Calculated properties

Task: estimate the PW91 result for GaAlAsSb in P3m1.
Answer: mean atomic volume 27.0 Å^3/atom

Q: What does revPBE give for W3Fe in R-3m?
A: The net spin moment is 0.55 μB per atom.

Q: What does WC give for 4H-Ag (initially P63/mmc) (remark: doubtful: it includes the strain energy of another functional's geometry)?
A: The energy relative to hcp is -3.92 meV/atom.

Q: What does MACE-MPA-0 (machine-learned potential) give for ZnV2O6 in C2?
A: The mean atomic volume is 14.9 Å^3/atom.

Q: What does PBEsol give for NbO2 in P42/mnm (at the lattice parameters of VO2)?
A: The mean density of states in a window of roughly ±0.2 eV centred on E_F is 0.489 states/eV per atom.

Task: estimate the HSE06@PBE result for a nanosheet of CaH2O2.
Answer: computed direct band gap 5.367 eV

Q: What does PET-MAD-S 1.6 (machine-learned potential) give for ZnSn4SeTe4 in I4mm (remark: without LO-TO splitting)?
A: The highest-frequency Γ mode without LO–TO splitting is 145 1/cm.

Task: estimate the PET-OMat-S (machine-learned potential) result for In2Ga3Sb5 in R3m.
Answer: mean atomic volume 32.7 Å^3/atom

Q: What does LDA give for TaNSe in P21/c?
A: The lowest zone-center optical phonon frequency (negative if imaginary) is 88.00 1/cm.

Task: estimate the RPBE result for Ga4Al4Sb3As5 in Pm.
Answer: computed E_g 0.27 eV

Task: estimate the PBEsol result for Na3BaLuSe4 in P-43m (+1.5% axial strain in the [001] direction).
Answer: crystal density 3.934 g/cc, ⟨d_NN⟩ 2.819 Å, shortest Se–neighbor distance in the first coordination shell 2.690 Å, distance from selenium to the furthest atom in its first coordination sphere 3.070 Å and mean lateral strain ε_lat -0.549 %

Q: What does MACE-MPA-0 (machine-learned potential) give for NaCl-type LiH ([110]–[001] shear strain: +1.8%)?
A: The E_strained − E_unstrained is 0.397 meV/atom and the shear stress component is 0.897 GPa.